DFT results

When O2-LiCoO2 (11-20) (film thickness 7.0 Å) is calculated with PBE+U, the calculated direct band gap is 0.533 eV.
We ran PBE on HfZrW3Ti3Si8 (space group Pmm2) and found that its volume per atom is 16 Å3/atom.
When Te substituting for Br in Sr2CuO2Br2 (space group I4/mmm) (1 in 10) is calculated with PBE+D3(BJ), the unit cell dimension a is 4.017 angstrom, the length of lattice vector c is 17.04 angstrom, the avg. dopant–NN distance (5 neighbors) is 3.080 angstrom and the lattice volume change on a per-atom basis is 0.867 %.
We ran PBE on the (100) surface plane of La$_2$S$_5$Sn (space group Pbam, No. 55) (7.9 Å thick) and found that its electron affinity is 5.2 eV.